Computed values

InGa5P4As2 (space group P1)
functional: DFT-PBEsol
ΔHf: -0.34 eV atom⁻¹